Calculated properties

r2SCAN gives Mg3P2 (C2/m) (-2.4% biaxial strain in the (001) plane) an energy relative to the unstrained cell of 10.26 meV/atom and a mean in-plane stress, positive in tension of -3.553 GPa.
r2SCAN predicts that InMnVF6 (indium manganese vanadium fluoride) (P312, No. 149) (-1.2% [11-20] uniaxial strain) (remark: doubtful: the cells may be in different spin or electronic states, so their differences needn't come from the stated change) has an energy relative to the unstrained cell of -24.70 meV/atom.
BLYP gives B3 magnesium telluride (+1% equibiaxial strain in (110)) an energy relative to the unstrained cell of 1.427 meV/atom and a mean in-plane stress, positive in tension of 0.586 GPa.
SevenNet-0 (machine-learned potential) gives ordered Hf1.5Zr0.5Ni2GaSb (C2, No. 5) (-2.4% [001] uniaxial strain) an energy relative to the unstrained cell of 4.709 meV/atom and a uniaxial stress, positive in tension of -3.499 GPa.
BEEF-vdW gives niobium diarsenide (C2/m, No. 12) ((001)-plane biaxial strain: +2.4%, cell clamped out of plane) an energy relative to the unstrained cell of 18.08 meV/atom and a mean in-plane stress, positive in tension of 6.340 GPa.
SevenNet-l3i5+D3(BJ) (machine-learned potential) predicts that Zr2TiS4Se2 (P3m1, No. 156) (+3% [11-20] uniaxial strain, lateral dimensions fixed) has an energy relative to the unstrained cell of 6.739 meV/atom and a uniaxial stress, positive in tension of 3.235 GPa.
SevenNet-l3i5 (machine-learned potential) gives ordered Mg0.4Hg0.4Zn0.2Te (I-4m2, No. 119) (+1% equibiaxial strain in (001)) an energy relative to the unstrained cell of 0.743 meV/atom and a mean in-plane stress, positive in tension of 0.344 GPa.
PBEsol gives barium titanate (Amm2, No. 38) (+3.6% shear, axes [001] and [010]) an energy relative to the unstrained cell of 1.337 meV/atom and a shear stress of 1.034 GPa.
MACE-MPA-0 (machine-learned potential) predicts that intermetallic CrAl3 (I4/mmm, No. 139) (-2% [001] uniaxial strain) (remark: not the ground state) has an energy relative to the unstrained cell of 2.015 meV/atom and a uniaxial stress, positive in tension of -2.200 GPa.
PET-MAD-S 1.6 (machine-learned potential) gives In5GaAlN7 (indium gallium aluminum nitride) (R3m, No. 160) (-1% [0001] uniaxial strain) an energy relative to the unstrained cell of 1.371 meV/atom and a uniaxial stress, positive in tension of -3.822 GPa.
r2SCAN gives BaAg2GeSSe3 (Cm, No. 8) (-2.25% [100] uniaxial strain, lateral dimensions fixed) an energy relative to the unstrained cell of 2.115 meV/atom and a uniaxial stress, positive in tension of -1.081 GPa.
vdW-DF3-opt1 predicts that Cd4Mg3S2Se5 (R3m, No. 160) (+2.4% equibiaxial strain in (11-20)) has an energy relative to the unstrained cell of 8.935 meV/atom and a mean in-plane stress, positive in tension of 2.803 GPa.
SevenNet-l3i5 (machine-learned potential) gives intermetallic MoPt2 (Immm, No. 71) (+1% equibiaxial strain in (010)) an energy relative to the unstrained cell of 2.067 meV/atom and a mean in-plane stress, positive in tension of 2.085 GPa.
PET-OMat-S (machine-learned potential) gives Ca2ZrSnS6 (calcium zirconium tin sulfide) (P21/c, No. 14) (+1.6% equibiaxial strain in (001)) an energy relative to the unstrained cell of 4.440 meV/atom and a mean in-plane stress, positive in tension of 1.903 GPa.
PET-OMAD-S+D3(BJ) (machine-learned potential) gives sodium oxide (Fd-3m, No. 227) (-2% equibiaxial strain in (111)) an energy relative to the unstrained cell of 2.256 meV/atom and a mean in-plane stress, positive in tension of -0.427 GPa.
PET-OMAD-S (machine-learned potential) gives Pd5AuAgIn5 (Cm) (+1% biaxial strain in the (100) plane, other dimensions held) an energy relative to the unstrained cell of 2.863 meV/atom and a mean in-plane stress, positive in tension of 2.236 GPa.
PET-OMAD-S (machine-learned potential) gives NiZn7 (Fm-3m) (-1.2% biaxial strain in the (111) plane) an energy relative to the unstrained cell of 1.659 meV/atom and a mean in-plane stress, positive in tension of -1.765 GPa.
PBEsol predicts that KLaSn2O6 (potassium lanthanum tin oxide) (P4/mmm, No. 123) (+1.2% [100] uniaxial strain) has an energy relative to the unstrained cell of 1.360 meV/atom and a uniaxial stress, positive in tension of 2.915 GPa.
PBEsol predicts that Ba3As2Sb (P-62m, No. 189) (-1.2% equibiaxial strain in (10-10)) has an energy relative to the unstrained cell of 1.743 meV/atom and a mean in-plane stress, positive in tension of -0.596 GPa.
mBEEF gives 4H-silver (P63/mmc, No. 194) (-2% [0001] uniaxial strain) (remark: doubtful: the k-mesh, or the interpolation on it, may be too coarse) an energy relative to the unstrained cell of 2.101 meV/atom and a uniaxial stress, positive in tension of -1.959 GPa.
r²SCAN+D3(BJ) gives C4H10Cl2N10Zn (C2/c, No. 15) (+3.6% equibiaxial strain in (001)) an energy relative to the unstrained cell of 1.881 meV/atom and a mean in-plane stress, positive in tension of 0.638 GPa.
PET-MAD-S 1.6 (machine-learned potential) gives LiYTi2O6 (R3) (+1% uniaxial strain along [11-20]) an energy relative to the unstrained cell of 0.575 meV/atom and a uniaxial stress, positive in tension of 1.442 GPa.
r2SCAN predicts that zinc-blende ZnSe (F-43m) (+1.2% shear strain between [110] and [001]) has an energy relative to the unstrained cell of 0.417 meV/atom and a shear stress of 0.490 GPa.
r2SCAN gives monoclinic cadmium metasilicate (+1% [010] uniaxial strain) an energy relative to the unstrained cell of 0.670 meV/atom and a uniaxial stress, positive in tension of 1.684 GPa.